compound	case	functional	shortest nonbonded distance from adsorbate H to surface H [Å]
Si(nPr)Cl3 adsorbed on Si(100)-(2×1), with one H on each dimer atom	molecular adsorption, coverage 0.85 nm⁻²	r2SCAN+rVV10	2.29